Computed values

the reaction BH3* → BH2* + H* on Rh(100) was studied in RPBE//rev-vdW-DF2 (remark: not checked against measurements), where its energy change of the surface reaction, each species adsorbed on its own equals -0.39 eV. Within RPBE//r2SCAN+rVV10, the etch step (*Si)(*SiH)Si(OH)2 + H2O2(g) → (*Si)Si(OH)3 + *SiH(OH) (H2O2 breaking the Si-Si chain bond; once the site has reacted with 1 H2O) on (110)-oriented silicon in which every top surface atom carries one H atom (1.25 nm² cell) (remark: not checked against measurements) is found to have an E(product) − E(separated reactants) of -3.40 eV and a reaction energy ΔE at the best site identified (product minus isolated reactants) of -3.58 eV.